r²SCAN shifted to the HSE06 gap predicts that AlNb3As6O24 [No. 146] has a refractive index for 589 nm light polarised normal to the c axis of 1.85 and a refractive index nc at 589 nm of 1.84.